Within DD-RSH-CAM, the rubidium potassium copper phosphide RbK2Cu3P2 (space group R-3m, no. 166) is found to have a theoretical band gap of 2.65 eV.